Simulation summary

1. diamond cubic Si in Fd-3m, Ge on Si's site next to interstitial Cr, charge +1, spin 5/2, about C2v symmetry, nucleus: Cr with 9 Si at 2.47 to 2.76 Å and 1 Ge at 2.78 Å, part of the defect and with the most spin: DD-PBE0 on HSE06 geometries (remark: not checked against measurements) ⁵³Cr quadrupole coupling constant 0.17 MHz